Formula, Space group, System, Method, Result
Ba2CaCu2Tl2O8, "I4/mmm, tetragonal", uniaxially strained by +2.4% along [100], MS-PBEl, density of states within about 0.4 eV of the Fermi level 0.137 states/eV per atom
Nb3VTe8, "P-6m2, hexagonal", -, r2SCAN+rVV10, magnetic moment 0.30 μB per atom